First-principles data

Calculations on WSe2 [P63/mmc] (2H structure, (0001)[1-100] shear strain applied, other strain components free to relax) with r2SCAN+rVV10 yield a shortest interatomic distance d(W–Se) at the highest stress for pairs that were neighbours before straining of 2.53 Å and a d_max(W–Se) at peak stress over pairs that are neighbors at zero strain of 2.53 Å.